{"formula": "KNbSeBr4", "sg": "C2", "xc": "r2SCAN+rVV10", "volume [Å³/atom]": 31.1}